Formula	Space group	Case	Method	Defect formation energy [eV]
trigonal PtPd₂Te₆	P-3m1	Cᵢ⁰ defect, 36-atom simulation cell, with respect to the elemental phases	GGA-PBEsol	4.20
LaGeI	P-3m1	neutral Ge interstitial, 24-atom cell, from the pure elements	r²SCAN+D3(BJ)	2.35